DFT results

- the 180° domain wall on (11-20) in wurtzite Al0.917Sc0.042Y0.042N, the armchair inversion boundary, one random arrangement of 240 sites: LDA on r2SCAN+rVV10 geometries (remark: not checked against measurements) γ_DW 259 mJ/m², average domain wall migration barrier per unit area for a one-step advance of a flat wall 268 mJ/m²
- the 180° domain wall on (21-30) in wurtzite ZnO, an IDB* with a kink every 2½ cells, whose step moves those kinks, at -2% biaxial strain across the polar axis: DFT-PBEsol (remark: not checked against measurements) γ_DW 207.4 mJ/m², Peierls energy barrier for one-step translation of the whole domain wall 113.1 mJ/m², change in polarization across the domain wall 188.1 μC cm⁻²
- (11-20)-plane 180° domain wall of wz-Al0.833Yb0.167N, the armchair inversion boundary, one random arrangement of 240 sites: LDA on r2SCAN+rVV10 geometries (remark: not checked against measurements) γ_DW 264 mJ/m², average domain wall migration barrier per unit area for a one-step advance of a flat wall 238 mJ/m²
- the 180° domain wall on (21-30) in wurtzite Al0.870B0.130N, an IDB* with a kink every 2½ cells, whose step moves those kinks, one random arrangement of 216 sites: r2SCAN on r2SCAN+rVV10 geometries (remark: not checked against measurements) γ_DW 253 mJ/m²
- (21-30)-plane 180° domain wall of wz-Zn0.917Mg0.083O, an IDB* with a kink every 2½ cells, whose step moves those kinks, one random arrangement of 216 sites: r2SCAN on r2SCAN+rVV10 geometries (remark: not checked against measurements) γ_DW 185 mJ/m²
- 180° domain wall on (100) in polar orthorhombic (Pca21) HfO2, with the tetragonal pattern kept and the polar layers in register, at +1% biaxial strain across the polar axis: HSE06 on r2SCAN+rVV10 geometries (remark: not checked against measurements) γ_DW 190.7 mJ/m², barrier to translate the whole wall by one step with each O remaining in its original cation tetrahedron 127.5 mJ/m²
- the 180° domain wall on (10-10) in wurtzite GaN, the zigzag inversion boundary IDB*, at +1% biaxial strain across the polar axis: DFT-r2SCAN (remark: not checked against measurements) γ_DW 304.2 mJ/m², Peierls energy barrier for one-step translation of the whole domain wall 510.2 mJ/m², change in polarization across the domain wall 259.6 μC cm⁻²
- (10-10)-plane 180° domain wall of wz-Ga0.935Sc0.065N, the zigzag inversion boundary IDB*, one random arrangement of 216 sites: HSE06 on r2SCAN+rVV10 geometries (remark: not checked against measurements) γ_DW 280 mJ/m², average domain wall migration barrier per unit area for a one-step advance of a flat wall 526 mJ/m²
- (21-30)-plane 180° domain wall of wz-BeO, an IDB* with a kink every 2½ cells, whose step moves those kinks, at -2% biaxial strain across the polar axis: HSE06 on r2SCAN+rVV10 geometries (remark: not checked against measurements) γ_DW 254.7 mJ/m², Peierls energy barrier for one-step translation of the whole domain wall 219.4 mJ/m²
- (21-30)-plane 180° domain wall of wz-MgTe, an IDB* with a kink every 2½ cells, whose step moves those kinks, at -3% biaxial strain across the polar axis: r2SCAN+rVV10 (remark: not checked against measurements) γ_DW 108.2 mJ/m², Peierls energy barrier for one-step translation of the whole domain wall 70.9 mJ/m², field for barrierless sideways motion of the domain wall as a whole at T = 0 K 19 MV/cm, change in polarization across the domain wall 96.2 μC cm⁻²
- the 180° domain wall on (10-10) in R3c LiTaO3, the X wall, at -2% biaxial strain across the polar axis: DFT-PBEsol (remark: not checked against measurements) γ_DW 92.1 mJ/m², Peierls energy barrier for one-step translation of the whole domain wall 20.0 mJ/m², change in polarization across the domain wall 127.9 μC cm⁻²
- (11-20)-plane 180° domain wall of wz-SiC, the armchair inversion boundary, at -4% biaxial strain across the polar axis: HSE06 on r2SCAN+rVV10 geometries (remark: not checked against measurements) γ_DW 669.3 mJ/m², Peierls energy barrier for one-step translation of the whole domain wall 740.5 mJ/m²